Calculated properties

According to DFT (PBEsol), a substitutional Ga impurity at the Si site in MgLa$_2$SiO$_6$ (space group R$\bar{3}$) (on 1 of 4 sublattice sites) has a M$_{tot}$ per cell of 0.913 μ_B and a maximum site-projected spin moment of 0.042 μ_B.
According to DFT-LDA, the (1 0 0) face of SrIrCoB$_2$ (space group I$\bar{4}$m2) (5.6 Å slab) (remark: doubtful: it includes the strain energy of another functional's geometry) has an E$_{surf}$ of 2.23 J/m^2.
According to DFT-LDA, HfTiZr$_4$N$_2$ (space group C2/m) has a density of electronic states g(E) within roughly 0.4 eV on either side of the Fermi level of 0.708 states/eV per atom.
According to TASK, neutral H at an interstitial site in Mo$_2$CSi (space group P$\bar{6}$m2) (36 atoms per supercell) has a density of electronic states g(E) within roughly 0.4 eV on either side of the Fermi level of 0.385 states/eV per atom.
At the optB86b-vdW level, a 2D sheet of ZrTeS$_4$ (space group P2/m) (4-layer-thick film) shows an electron affinity of 4.96 eV.
At the r2SCAN meta-GGA level, ScCo2 (space group P63/mmc) shows a net spin moment of 0.83 μ_B/atom.
At the HSE06 hybrid DFT level, a neutral Si-on-Mo antisite defect (site 1 of 3) in MoSiC$_2$ (space group P1) (24-atom simulation cell, with respect to the elemental phases) (remark: doubtful: it includes the strain energy of another functional's geometry) shows an energy of formation of 0.39 eV.
At the optPBE-vdW level, a (10-10) film of Zr3Ir2PdAl3 (about 12 Å thick (on the ordered crystal's own axes), with Hf for the outermost Zr) shows a work function Φ of 4.32 eV.
According to r²SCAN+SOC, the (100) surface of K2LaReN4 (space group I-4) (12.1 Å film) (remark: doubtful: it includes the strain energy of another functional's geometry) has an E$_{surf}$ of 0.28 J/m^2.
At the DFT (PBEsol) level, VIr$_2$Te$_3$Se$_3$ (space group Cm) shows a cell volume per atom of 21.5 Å³ per atom.
At the PET-OMat-S (machine-learned potential) level, Sc$_2$Ti$_2$Cu$_8$In$_3$Ga (space group I4/mmm) shows a cell volume per atom of 16.2 Å³ per atom.
At the r2SCAN meta-GGA level, a neutral Ga-site vacancy in Ca$_2$LaGa$_6$ (space group P$\bar{3}$1m) (54 atoms per supercell) shows a density of electronic states g(E) within roughly 0.4 eV on either side of the Fermi level of 0.444 states/eV per atom.
According to TM, AgSb$_2$Te$_4$ (space group R$\bar{3}$m) has a theoretical bandgap energy of 0.00 eV.
At the r2SCAN meta-GGA level, the (110) surface of Ba3O (space group Cmme) (12.0 Å film) shows a theoretical bandgap energy of 0.00 eV.
At the HSE06 hybrid DFT level, RbAg3Se2 (space group P-3m1) shows a Hill shear modulus of 5.69 GPa, a Hill-averaged Young's modulus of 14.35 GPa, a C$_{11}$ of 23.87 GPa, a C$_{12}$ of 9.86 GPa, a C$_{13}$ of 6.40 GPa and a C$_{33}$ of 9.19 GPa.
At the r2SCAN meta-GGA level, a neutral In vacancy (site 3 of 8) in In8P3AsSb4 (space group Pm) (32-atom cell, from the pure elements) shows an energy of formation of 3.13 eV.
At the r2SCAN meta-GGA level, the (0 0 1) face of Sc$_3$Se$_2$S$_2$ (space group C2/m) (19.1 Å slab) shows an average nearest-neighbor distance of 2.609 Å, a z$_{max}$ − z$_{min}$ of the slab's atomic positions of 17.89 Å and a shortest interatomic distance of 2.503 Å.
According to DFT (PBEsol), a (010) film of Co2Ge3 (about 10 Å thick) has an a of 6.602 Å, a lattice parameter b of 8.870 Å, an average nearest-neighbor distance of 2.252 Å and a thickness t measured between outermost atomic centres of 7.839 Å.
According to r2SCAN meta-GGA, W$_3$SeO$_{12}$ (space group C2) (remark: doubtful) has a direction-averaged hole mass m$_h$ (harmonic mean) of 3.886 m₀.
At the HISS level, the (0001) face of SnTe$_2$ (space group P$\bar{3}$m1) (11.4 Å slab) (remark: doubtful: it includes the strain energy of another functional's geometry) shows an E$_{surf}$ of -0.01 J/m^2.
According to r2SCAN meta-GGA, trigonal CsRbHgF6 (space group P3m1, no. 156) has an a of 6.185 Å and a lattice parameter c of 4.982 Å.
At the SevenNet-0 (machine-learned potential) level, Ti$_9$In$_2$GaN$_3$ (space group P$\bar{3}$m1) shows a transverse acoustic velocity v$_T$ in polycrystalline form of 3.177 km/s and a Debye temperature from elastic constants of 434.4 K.
At the HSE12 level, As substituting for Se (site 2 of 2) in Pb3SSeTe (space group P3m1) (1 in 6) (remark: doubtful) shows a M$_{tot}$ per cell of 0.499 μ_B and a maximum site-projected spin moment of 0.032 μ_B.
At the DFT-LDA level, the (0 0 1) face of GeSiO$_4$ (space group P$\bar{4}$2$_1$m) (16.7 Å slab) (remark: doubtful: it includes the strain energy of another functional's geometry) shows an E$_{surf}$ of 2.97 J/m^2.
According to HSE06 hybrid DFT, a neutral Rh-on-Al antisite defect in Ca$_2$RhAl$_3$ (space group R$\bar{3}$m) (24 atoms per supercell) has a density of electronic states g(E) within roughly 0.4 eV on either side of the Fermi level of 0.434 states/eV per atom.
According to r2SCAN meta-GGA, the (1 0 0) face of Ca$_2$MgRh$_2$ (space group P4/mbm) (13.9 Å slab) has a density of electronic states g(E) within roughly 0.2 eV on either side of the Fermi level of 0.358 states/eV per atom.
At the PET-OMAD-S (machine-learned potential) level, a neutral Ga-site vacancy (next to 2 N) in Ga$_5$NAs$_4$ (space group Imm2) (30-atom simulation cell, with respect to the elemental phases) shows an energy of formation of 2.18 eV.
At the r²SCAN+D3(BJ) level, a 2D sheet of In$_3$Ga$_3$S$_2$Te$_4$ (space group Cm) (layer number N = 1) shows a ΔE$_f$ of -0.43 eV/atom.
At the DFT (PBEsol) level, a neutral Hf-site vacancy (14-fold site) in Hf$_3$Co (space group Cmcm) (24 atoms per supercell) shows a density of electronic states g(E) within roughly 0.4 eV on either side of the Fermi level of 1.141 states/eV per atom.
According to DFT (PBEsol), NiSiP$_2$ (space group P3m1) has a ΔE$_f$ of -0.27 eV/atom.
According to PET-OMat-S (machine-learned potential), Ta$_4$NbFe (space group C2/m) has a ΔE$_f$ of -0.04 eV/atom.
At the HSE12s level, the (10$\bar{1}$0) face of La$_3$CoAl$_3$Sn$_2$ (space group P$\bar{6}$2m) (6.4 Å slab) (remark: doubtful: it includes the strain energy of another functional's geometry) shows an E$_{surf}$ of 0.97 J/m^2.